Calculated properties

With TPSSh, we obtain for barium strontium germanide (BaSrGe) (F-43m) a calculated VBM–CBM gap of 0.50 eV.
With hybrid DFT (HSE06), we obtain for the (010) surface of Cs2BaCd2Se4 (C2/m) (8.9 Å film) an electron affinity (EA) of 2.52 eV.
Calculations on Al-site Co (Co_{Al}) (site 2 of 2) in scandium indium aluminum nitride (Sc3In3Al2N8) (P3m1) (1 out of 4) with DFT (PBEsol) yield an energy of substitution of 4.64 eV.
With hybrid DFT (HSE06), we obtain for PbSnSSe (P21/m) a calculated VBM–CBM gap of 0.95 eV.
Calculations on the (10-10) surface of lanthanum aluminum antimonide (La6AlSb2) (P-62m) (t_film = 7.3 Å) with hybrid DFT (HSE06) yield a calculated VBM–CBM gap of 0.00 eV.
Calculations on Ag2Y2TeS3 (Cm) with DFT (r2SCAN) yield a B0 of 65 GPa.
With hybrid DFT (HSE06), we obtain for Ga2Sc3InN6 (P1) a mean atomic volume of 13.6 Å^3/atom.
With DFT (PBEsol), we obtain for intermetallic SrNiAl2 (R3m) a minimum optical phonon frequency ω_min at the Γ point (imaginary modes negative) of 94.29 cm-1.